Within r2SCAN+rVV10, Na3Ce2ThSe6 in C2/m, No. 12 is found to have a magnitude of ms(Ce) with SOC of 1.11 μ_B. Y2Ni3Ge4 in Cmce, No. 64 was studied in r²SCAN, where its ε1 at 633 nm equals -2.9 and its ε″(633 nm) equals 20. Within r²SCAN, Y2CoPt4Ge3 in P-4m2 is found to have a mean Bader charge on yttrium atoms of 1.84 e, a mean Bader charge on cobalt atoms of 0.34 e, a mean Bader charge on platinum atoms of -1.21 e and a mean Bader charge on germanium atoms of 0.27 e. Hf2ON2 in C2/c, No. 15 was studied in r2SCAN shifted to the HSE06 gap, where its refractive index nc at 589 nm equals 2.55, its refractive index na at 589 nm equals 2.67 and its refractive index along the b axis at 589 nm equals 2.69.